Calculated properties

We ran r2SCAN on HSE06 geometries on a technetium atom occupying a tin lattice site (TcSn) in tetragonal rutile tin dioxide (charge +2, spin 1/2, about D2h symmetry, nucleus: O with 3 Sn at 2.04 to 2.07 Å, 5.67 Å from the atom with the most spin, mean of 4 alike) (remark: in a test radical the isotropic part was over 25% off the all-electron value) and found that its isotropic part of the ¹⁷O hyperfine tensor is -0.68 MHz and its ¹⁷O anisotropic HFCC A_aniso (A∥ = A_iso + 2A_aniso) is -0.26 MHz. We ran r2SCAN+rVV10 on the etch step (*Ge)(*Si)(*SiI)GeI → (*Ge)(*Si)GeI2 + *Si (I moving from its neighbour; once the site has reacted with 1 I2) on bare Si0.5Ge0.5(100), with buckled dimers (p(2×2)) (1.22 nm² cell) (remark: one random arrangement of the alloy; other bonds change too; the product isn't quite the equation's) and found that its zero-point correction to the reaction energy is -0.02 eV. When the gas-phase reaction [Al(SiH3)3]2 → 2 Al(SiH3)3 is calculated with a collision-limit estimate on ωB97M(2)//PBE0-D3(BJ) (remark: not checked against measurements), the upper bound on log10(k∞/s⁻¹) at 200 °C is 8.3, the upper bound on log10(k∞/s⁻¹) at 300 °C is 10.2 and the upper bound on log10(k∞/s⁻¹) at 400 °C is 11.6. When an O atom (bonded to 4 In; 2.41 Å from the defect) at interstitial H (charge -1; as H on metal; nearest metals In at 1.9 Å, In at 2.0 Å, In at 2.9 Å, Zn at 3.1 Å and Zn at 3.4 Å) in a-In-Zn-O (cation ratio In:Zn = 5:1) is calculated with HSE06 on r2SCAN geometries (remark: such values missed their lab check; a learned potential made the glass; usually not the lowest form at this charge; the sign means little, as η is near 1), the NQCC C_Q for ¹⁷O is 0.90 MHz. We ran r²SCAN on a Zn atom (neighbours O at 2.03, 2.04, 2.18 and 2.44 Å; H at 1.63 Å; nearest metal Zn at 3.00 Å; 1.63 Å from the defect) at two interstitial H from a split H2 (charge 0; as one H on metal and a hydroxyl; the metals nearest to either H are Zn at 1.6 Å, Zn at 2.3 Å, Zn at 2.4 Å, Zn at 2.4 Å and Zn at 2.6 Å) in amorphous In-Zn oxide (In:Zn = 1:3) (remark: not checked against measurements; a learned potential made the glass; with the core hole its sign may differ) and found that its Zn 1s binding energy shift in the initial-state approximation, relative to the Zn mean in the pristine film is 0.41 eV and its defect-induced initial-state shift in the Zn 1s binding energy of the same atom is -0.04 eV. We ran r2SCAN+rVV10//rev-vdW-DF2 on SiHI2 adsorbed on Si-terminated tetragonal MoSi2(112) precovered with 3.6 (Cp) per nm² (1.65 nm² cell) (remark: the same calculation in rev-vdW-DF2 missed its lab check on clean surfaces; the layer rearranges into a higher form than its reference, and a lower one may exist; the search may have missed a lower arrangement of the layer) and found that its formation energy taking HI(g), SiH4(g) and H2(g) as reference states is -1.43 eV. When the aqueous cleavage of the Ge-Si bond of Ge(OH)2-Si on an edge of a ten-atom cage cut from silicon and capped with H, as on a (100) face, with Si elsewhere (a cluster model of SiGe) by OH⁻ (3 further explicit waters, etchant at 1 mol/L, associative path) is calculated with r2SCAN-D4/SMD//B3LYP-D4 (remark: this method missed its lab check; ωB97M-V's barriers for Ge and SiGe are far above those from measured etch rates), the ΔG‡ at 25 °C (maximum rise in G from the reactants or any prior minimum) is 57.6 kJ mol⁻¹ and the log10 k (Eyring, per bond, k in s⁻¹, 25 °C, 1 M etchant) is 2.7. When TiO2:Er,H (rutile, 1 Er_Ti + 1 H_i in 16 f.u.) (lowest-energy configuration found, zero stress, space group P1) is calculated with r2SCAN+rVV10 (remark: not checked against measurements; the rutile cell can't hold a distortion that may lower it; 4f levels left out), the calculated bandgap energy is 2.29 eV. When silicon-germanium bond oxidation by an aqueous etchant of H2O2 plus NH3 in the SiH(OH)2-GeH3 cluster used to model SiGe (1 mol dm⁻³ preassociated etchant, 3 further water molecules treated explicitly, oxidation in more than one elementary step) is calculated with ωB97M-V/SMD//B3LYP-D4 (remark: this method missed its lab check), the electronic energy of the reactant complex relative to the isolated reactants is -46.6 kJ mol⁻¹, the ΔE_el(separated reactants → TS1, Si–O formation + H transfer) is -13.2 kJ mol⁻¹, the relative electronic energy of the adduct intermediate (separated reactants set to zero) is -48.5 kJ mol⁻¹, the electronic energy of the second transition state relative to the separated reactants (Ge-O forms, Si-Ge breaks, O-O breaks and 2 H transfers) is -18.0 kJ/mol and the electronic energy of the product complex relative to the isolated reactants is -518.1 kJ mol⁻¹. We ran r²SCAN on cubic rocksalt (B1) GaN with zinc and tungsten substituting 6.25% and 2.08% of the cations, respectively (stress-free, Ga44Zn3WN48 SQS supercell, one configuration) (remark: not checked against measurements) and found that its a lattice parameter is 4.233 angstrom. We ran RPBE//r2SCAN+rVV10 on the etch reaction ZnF2(s) + 2 Hacnac(g) → Zn(acnac)2(g) + 2 HF(g) (acnac = 4-iminopent-2-en-2-olate) of periodic bulk crystal of ZnF2 (P42/mnm) (remark: only r2SCAN+rVV10 has a lab check's verdict) and found that its energy change of the overall reaction per etched atom is 0.91 eV. We ran LDA on cubic rocksalt (B1) AlN with lithium and phosphorus substituting 12.5% and 12.5% of the cations, respectively (stress-free, Al36Li6P6N48 SQS supercell, one configuration) (remark: the same calculation in HSE06 missed its lab check) and found that its calculated bandgap energy (counting any defect levels) is 1.87 eV. When an O atom (neighbours Zn at 2.10 Å (which has 5 O), In at 2.19 Å (5 O), In at 2.21 Å (5 O), In at 2.48 Å (6 O), In at 2.53 Å (6 O)) in amorphous In-Ga-Zn oxide (In:Ga:Zn = 2:1:3) (defect-free, quenched sample 7, 1 eV broadening, energy scale calibrated to ZnO's measured peak) is calculated with r2SCAN with a full core hole (remark: not checked against measurements; a learned potential made the glass), the maximum cross section σ_max of the sole O K-edge absorption peak is 1.15 Mb. We ran r2SCAN on HSE06 geometries on Re on Si's site in α-quartz SiO2 (P3221) (charge 0, spin 1/2, about C2 symmetry, nucleus: Si with 4 O at 1.61 to 1.62 Å, 3.11 Å from the atom with the most spin, mean of 2 alike) (remark: the isotropic part lacks core polarization) and found that its Fermi-contact hyperfine coupling a for silicon-29 is -22.9 MHz and its ²⁹Si anisotropic HFCC A_aniso (A∥ = A_iso + 2A_aniso) is -1.82 MHz. When an In atom (bonded to 5 O; 3.24 Å from the defect) at interstitial H (charge +1; as a hydroxyl; nearest metals In at 2.4 Å, In at 2.6 Å, In at 2.7 Å, In at 2.9 Å and In at 3.0 Å) in amorphous In2O3 is calculated with LAK on r2SCAN geometries (remark: such values missed their lab check, which had only other elements; a learned potential made the glass), the quadrupole coupling constant C_Q of ¹¹⁵In is 195 MHz. When a (001)-oriented tetragonal PbZr0.5Ti0.5O3 film (P4mm) sandwiched between shorted oxygen-terminated IrO2(101) electrodes (11 cation planes thick, ending in PbO, ordered alloy, rutile IrO2 strained to fit the film, single domain) is calculated with HSE06 band edges on the r2SCAN+rVV10 line-up (remark: this method missed its lab check; the electrode is strained by up to 5.9%; an interface reacted), the Schottky barrier for electrons Φ_Bn (P away from the contact) is 2.02 eV, the n-type Schottky barrier with polarisation pointing towards the interface is 1.55 eV, the E_F − E_V at the interface that the polarisation points away from is 1.52 eV and the Schottky barrier for holes Φ_Bp (P toward the contact) is 1.98 eV. When an In atom (with a share of the trapped electrons; neighbours O at 2.18, 2.22 and 2.24 Å; H at 2.45 Å; nearest metal Zn at 2.98 Å; 1.72 Å from the defect) at an O vacancy holding one H (charge -1; as H on metal; the missing O was bonded to 2 In and 1 Zn; nearest metals In at 1.7 Å, Zn at 1.8 Å, In at 2.6 Å, Zn at 2.8 Å and In at 3.0 Å) in a-In-Zn-O (cation ratio In:Zn = 1:5) is calculated with HSE06 on r2SCAN geometries (remark: such values missed their lab check, which had only other elements; a learned potential made the glass; it may ionize in a larger cell; metals trap two of the electrons, and in HSE06 such forms are almost never as stable as charge +1), the quadrupole coupling constant C_Q of ¹¹⁵In is -296 MHz and the asymmetry parameter η of the electric field gradient tensor is 0.43. We ran ωB97X-D3(BJ) on the initial complex formed between Hf(CH3O)4 and N2H4 in the gas phase before protolytic cleavage to Hf(NH2NH)(CH3O)3 and CH3OH (singlet state) and found that its S − ΣS(free reactants) at 298 K, 1 bar is -158.3 J/(mol K) and its net Hirshfeld charge on the first reactant moiety is -0.20 e. When a scandium atom occupying an aluminum lattice site (ScAl) in Ni-Al compound Ni2Al3 (P-3m1, No. 164) (most stable of the symmetry-inequivalent sites) is calculated with RPBE on r2SCAN geometries (remark: not checked against measurements), the dissolution energy of Sc with elemental bulk Sc and Al as reference states is 0.66 eV. We ran r2SCAN+rVV10 on W(CO)6 adsorbed on bare In0.5Ga0.5As(110) (coverage 0.69 per nm², intact) (remark: the alloy is an ordered stand-in) and found that its q_ads (Bader, net) is -0.07 e and its vacuum level shift ΔE_vac due to adsorption is -0.29 eV. We ran GGA-PBEsol on a 2-atom Mn cluster on bare wurtzite ZnO(10-10) (lowest form found, unreacted with the surface) (remark: the same calculation in r2SCAN+rVV10 missed its lab check; the intact adatom is only metastable) and found that its E_b/n relative to isolated adatoms (positive = attractive) is 0.29 eV and its energy required to detach a single atom from the cluster onto the bare surface as an isolated adatom is 0.58 eV. When a Ga atom (neighbours O at 1.94, 1.95, 1.99, 2.13 and 2.14 Å; H at 1.66 Å; nearest metal Zn at 2.63 Å; 1.66 Å from the defect) at an O vacancy holding two H (charge 0; as two H on metals; the missing O was bonded to 3 Ga and 1 Zn; nearest metals Ga at 1.7 Å, Ga at 2.0 Å, Ga at 2.4 Å, Zn at 2.7 Å and Ga at 3.5 Å) in amorphous In-Ga-Zn oxide (In:Ga:Zn = 1:4:1) is calculated with LAK ΔSCF on r2SCAN geometries (remark: not checked against measurements; a learned potential made the glass), the Ga 2p XPS binding energy shift vs. the mean over Ga atoms in the defect-free film is -0.35 eV. We ran LAK on r2SCAN geometries on a Ga atom (neighbours O at 1.88, 1.92, 1.97 and 2.05 Å; H at 1.63 Å; nearest metal Zn at 2.97 Å; 1.63 Å from the defect) at an O vacancy with one H 4.1 Å away (charge -1; as H on metal; the missing O was bonded to 2 Ga and 1 Zn; the metals nearest to the vacant site are In at 2.0 Å, In at 2.1 Å, In at 2.4 Å, Ga at 2.8 Å and Ga at 3.5 Å) in amorphous InGaZnO4 (remark: such values missed their lab check; a learned potential made the glass; it may ionize in a larger cell; metals trap two of the electrons, and in HSE06 such forms are almost never as stable as charge +1) and found that its ⁷¹Ga quadrupole coupling constant (C_Q) is -25.9 MHz and its asymmetry parameter η of the electric field gradient tensor is 0.30. When solid C9H19BN2 (SMILES [BH3-]c1n(C(C)C)cc[n+]1C(C)C) (molecular crystal, space group P21/c, 4 formula units per primitive cell) is calculated with r2SCAN+rVV10//rev-vdW-DF2 (remark: the same calculation in rev-vdW-DF2 missed its lab check on differences between like compounds; melting and decomposition are ignored; a very soft mode may overstate the entropy and pressure), the log10(p_vap/Pa) at 25 °C is -1.8, the log10(p_vap/Pa) at 50 °C is -0.3, the log10(p_vap/Pa) at 100 °C is 2.1, the log10(p_vap/Pa) at 150 °C is 3.9 and the subl. temp. (VP = 1 mmHg) is 375 K. When Sb-doped 2H-MoSe2 (P63/mmc, 6.25% of Se sites substituted, 2.0×10²¹ cm⁻³) (bulk layered compound, periodic impurities in the neutral charge state, lattice vectors from r2SCAN+rVV10 before doping, SOC off) is calculated with HSE06 on r2SCAN+rVV10 geometries (remark: this method missed its lab check; the sampled k-points may miss some valleys), the m*_h,opt of the undoped host at matched carrier density with jellium compensation is 0.940 m_0 and the unscreened plasma energy of the pristine host with as many holes and a uniform compensating background charge is 1.72 eV. We ran r²SCAN on a tantalum atom occupying a tungsten lattice site neighboring a hydrogen interstitial defect (Ta_W–H_i) in 2H-tungsten disulfide (P63/mmc, No. 194) (2H polytype, at the measured lattice, charge 0, C2v symmetry, local vibrational mode: the highest of 4) and found that its fraction of the mode's kinetic energy localized on the defect's H atom is 1 and its inclination to the c axis of the motion of the hydrogen atom in the defect is 90 °. We ran HSE06 ΔSCF on r2SCAN+rVV10 geometries on a Si atom (bonded to 2 H and 2 Cl) of intact adsorbed SiH2Cl2 on pristine β-Si3N4(10-10) (adsorbed at an areal density of 0.76/nm²) (remark: not checked against measurements; at best metastable, as a reacted form is lower) and found that its chemical shift of the silicon 2p3/2 binding energy relative to Si with 2 H and 2 Cl neighbours in SiH2Cl2 vapour is -0.28 eV. When InGaZnO4 (space group R3m) with 6.25% W substitution on the Ga sublattice (7.7×10²⁰ cm⁻³) (Ga–Zn layer-segregated crystal, periodically repeated neutral dopant, fixed undoped r2SCAN cell, 3m-symmetric site, no spin–orbit coupling) is calculated with TASK on r2SCAN geometries (remark: the same calculation in HSE06 missed its lab check; another form is close in energy, and other methods may prefer it), the calculated bandgap shift of the undoped host with the same number of added electrons and a uniform compensating background is -0.023 eV, the absorption-edge upshift ΔE (undoped host + jellium, same electron concentration n) is 0.906 eV, the electron optical effective mass (undoped host, same electron concentration, jellium background) is 0.399 m_0 and the unscreened plasma frequency of the undoped host with the same number of electrons in a jellium background is 1.63 eV. We ran PBE0-D3(BJ)/SMD//B3LYP-D4 with no outer waters on the ligand-exchange equilibrium [Ta(C2H3O2)(OH)5]⁻ + C2H4O2 ⇌ [TaO(C2H3O2)2(OH)2(H2O)]⁻ + H2O in water (ligand, in any protonation state: acetate) (remark: not checked against measurements, and ωB97M-V/SMD's mean absolute error on binding constants is 9.3 log units) and found that its log10(K_eq) at T = 25 °C is 2.9. We ran r2SCAN+rVV10 on the reaction Al-O + H2 → Al-H + H-O of one molecule with one Al-O bond in a-LaAlO3 (reactant state with adjacent molecule, typical Al–O bond 1.78 Å, attacked Al with 4 O, leaving O bonded to 2 Al and 1 La, angles to the bond 114° and 122°) (remark: a learned potential made the glass) and found that its Bader effective charge of the Al being attacked is 2.48 e, its AIM charge on the departing oxygen atom is -1.63 e, its QTAIM charge of the molecule's attacking H atom is -0.02 e and its QTAIM charge of the transferred H atom is 0.00 e. We ran r2SCAN+rVV10 on the band of the bend of SH bonded to Ge (the lower in wavenumber of 2 such; one mode per cell) at the reacting site before the step S-H* + SiMe3(NMe2) → S-SiMe3* + HNMe2 on Ge(100)-(2×1) with 0.5 ML SH and 0.5 ML H (one of each on every dimer, SH all on one side of the row) (simulation cell of 1.3 nm²) (remark: not checked against measurements) and found that its I_IR per cell (E ⊥ surface) is 0.0 km/mol. When the reaction Ti(N(CH3)2)2Cl2* + H* → Ti(N(CH3)2)2Cl* + HCl* on Si/Ti-terminated C54-TiSi2(131) (axes a < b < c) is calculated with harmonic transition-state theory on rev-vdW-DF2 (remark: this method missed its lab check on barriers; a reactant or product has no intact minimum), the log10 of the forward rate constant in site⁻¹ s⁻¹ at 200 °C and unit coverages is -1.4, the log10 of the forward rate constant in site⁻¹ s⁻¹ at 300 °C and unit coverages is 1.5 and the log10 of the forward rate constant in site⁻¹ s⁻¹ at 400 °C and unit coverages is 3.5.